Calculated properties

| Crystal | System | Functional | Remark | Result |
|---|---|---|---|---|
| bare Ta(110) surface | surface Ta atom (bonded to 10 Ta, and to 2 F of the adsorbate; level with the adsorbate-free surface's top heavy atom) beside reacted WF6 (split into F4W (on Ta) and 2 × F (on Ta)), coverage 0.81 per nm² | PBEsol ΔSCF on r²SCAN+rVV10 geometries | its lab check passed, but had no case like this; other products may be lower | core-level Ta 4f7/2 binding energy (from the Fermi level, calibrated to one measured line) 22.39 eV; core-level Ta 4f7/2 binding-energy shift (relative to the substrate's own line) 0.82 eV |
| clean (100) facet of the cubic polymorph of TaN (distorted structure) | surface Ta atom (bonded to 5 N, and to N of the adsorbate; 0.6 Å below the adsorbate-free surface's top heavy atom) beside intact adsorbed NMe3, coverage 0.65 per nm² | r²SCAN ΔSCF on r²SCAN+rVV10 geometries | its lab check passed, but had no case like this; the thin slab distorts; the surface is metastable, as it has a lower form; the slab is probably too thin, so it may be 0.4 eV off; its calibration, in a metal, may not carry over | core-level Ta 4f7/2 binding energy (from the Fermi level, calibrated to one measured line) 23.93 eV |